Compound & Symmetry & Method & Formation energy [eV per atom] \\
\hline
W4Cr9 & No. 166 & DFT-r2SCAN & 0.26 \\